First-principles data

C₆H₄N₄O₃Zn [No. 14], vacancy on the O sublattice, defect on 4e at 0.29, 0.55, 0.7, at the chemical potentials of the phases the host would decompose to by r²SCAN+rVV10 with HSE06 band edges (remark: further charges may be stable; Its formation energy is below zero at every Fermi level, so either the crystal takes up this defect in bulk, or a competing phase that would limit it isn't listed) -> formation energy with Fermi level at valence band top (charge 0) -1.69 eV
YCu2Ge2 [I4/mmm], neutral Cu vacancy, Cu-rich by r²SCAN -> formation energy 0.60 eV